Within PBEsol, Pb substituting for Ti (site 1 of 6) in Ti6V2CN3 in Cm (1 in 18) is found to have a density of states within about 0.4 eV of the Fermi level of 0.649 states/eV per atom.
Within r²SCAN, Mo incorporated on the Au sublattice (Mo_{Au}) in NiAs-type AuSn (1 in every 16 substituted) is found to have a density of states within about 0.4 eV of the Fermi level of 0.427 states/eV per atom.
UOs₂Si₂ in Fmmm, orthorhombic was studied in OFR2, where its density of states within about 0.4 eV of the Fermi level equals 0.717 states/eV per atom and its largest spin moment on one atom equals 1.869 μB.
Within r2SCAN+D3(BJ)-ATM, Nb₂W₂S₇Te in P3m1, trigonal is found to have a density of states within about 0.4 eV of the Fermi level of 0.430 states/eV per atom.